DFT results

Crystal	Space group	Case	Functional	Remark	Result
gaseous Hf2(C8H14NO2)2(OiPr)6 in the saturated vapor over solid Hf2(C8H14NO2)2(OiPr)6 (C8H14NO2 has SMILES COCCN=C(C)C=C(C)[O-])	-	hypothetical molecular crystal built by substitution in the Zr analogue's structure, P-1, 1 f.u. in the primitive cell	PBE0-D4//rev-vdW-DF2	the same calculation in rev-vdW-DF2 missed its lab check on differences between like compounds; melting and decomposition are ignored; this method overstates metal-organics' vapor pressures, on average over tenfold	mole fraction (at the temperature where the vapor pressure is 1 Torr) 0.34
entrance-channel complex of the gas-phase IrCl3 + HCOOH → Ir(HCOO)Cl2 + HCl protolysis	-	triplet multiplicity	ωB97M-V//ωB97X-D3(BJ)	not checked against measurements; strong spin-orbit coupling is left out	enthalpy at 298 K relative to the separated reactants -124.8 kJ/mol
gas-phase dissociative electron attachment e⁻ + La(NH2)(OEt)2 → La(NH2)(OEt)⁻ + OEt	-	-	B2GP-PLYP-D3(BJ)//ωB97X-D3(BJ)	not checked against measurements; a structure keeps a stray imaginary mode	thermochemical threshold energy at 0 K 4.06 eV
In-Ga-O in the amorphous phase (In:Ga at. ratio 1:2)	-	O atom (bonded to 1 In and 3 Ga; 2.41 Å from the defect) at interstitial H (charge +1; as a hydroxyl; nearest metals Ga at 2.4 Å, Ga at 2.5 Å, In at 2.5 Å, Ga at 2.6 Å and In at 2.8 Å)	DFT (r2SCAN)	such values missed their lab check; a learned potential made the glass	quadrupole coupling C_Q of ¹⁷O 2.66 MHz; field-gradient asymmetry η 0.14
clean Si(001)-2×1	-	band of the Ge-H stretch of GeH bonded to Ge and two Si (one mode per cell) at the reacting site after the step Ge2H6(g) → Ge2H5* + H* (at the two atoms of one dimer (bare Ge and bare Ge)), 2.4 nm² cell	rev-vdW-DF2	the product may have lower forms	mean length of the stretching bonds 1.556 Å
theta-Al2O3	-	oxygen divacancy (V_{O}–V_{O}), charge -1, spin 1/2, on the O site with 3 Al at a mean 1.83 Å and the O site with 3 Al at a mean 1.79 Å, about C1 symmetry, nucleus: Al with 3 O at 1.80 to 1.91 Å, 2.97 Å from the atom with the most spin	hybrid DFT (HSE06)	-	quadrupole coupling eQVzz/h of ²⁷Al -9.47 MHz; field-gradient asymmetry η 0.80; net spin on the atom (in its Voronoi cell) 0.117 electrons; net s spin on the atom (in its PAW sphere) 0.018 electrons; net p spin on the atom (in its PAW sphere) 0.019 electrons; net d spin on the atom (in its PAW sphere) 0.005 electrons
reactant complex of the gas-phase abstraction Rh(EtCp)(CO)2 + O → Rh(cyclo[C(CH2CH2)CHCHCHCH])(CO)2 + OH	-	triplet multiplicity	r2SCAN-D4//ωB97X-D3(BJ)	not checked against measurements	enthalpy at 298 K relative to the separated reactants -83.3 kJ/mol
CoSi	P213	N atoms dispersed at random in the lattice interstices, defect-to-lattice-site ratio 6.2:100, initial spin moments aligned parallel	DFT-PBEsol	-	typical distance from N to the nearest N 3.19 Å; typical distance from N to the nearest Co 1.83 Å; typical distance from N to the nearest Si 1.72 Å; typical distance from Co to the nearest Co 2.65 Å; typical distance from Co to the nearest Si 2.28 Å; typical distance from Si to the nearest Si 2.64 Å